compound; space group; system; expt.; functional; remark; result
Au2 In3; No. 12; under an applied pressure of 0.5 GPa; -; r²SCAN; -; cell volume per atom 23.6 Å^3/atom
Ag3 Au1 Mg4; No. 229; -; -; vdW-DF; doubtful; mean density of states in a window of roughly ±0.2 eV centred on EF 0.293 states/eV per atom
Co3 Fe1 Ge1 Ni3; No. 99; -; -; PBEsol; -; net magnetization 0.93 μB/atom
RhBi2; P21/c; -; -; PBE; -; mean density of states in a window of roughly ±0.4 eV centred on EF 0.353 states/eV per atom
Ba2 O9 Sn3 Sr1; No. 65; -; -; RPBE; -; electron band mass 0.15 m_0
tungstia (WO3); No. 63; under uniaxial strain of -3% in the [100] direction; unstrained WO3 (monoclinic, P21/c): band gap = 2.8 eV; HSE06@PBE; -; theoretical band gap Eg 3.00 eV
Pt1 S4 Zr1; No. 12; under uniaxial strain of -1.6% in the [001] direction; -; SCAN; -; reciprocal of the direction-averaged inverse hole effective mass 0.699 m_0
NiPS3; -; sheet, +3% biaxial strain in its plane; -; LDA; doubtful; "mean density of states in a window of roughly ±0.2 eV centred on EF 0.633 states/eV per atom; strain energy 19.53 meV per atom; avg. in-plane σ2D (tension > 0) 3.538 N/m"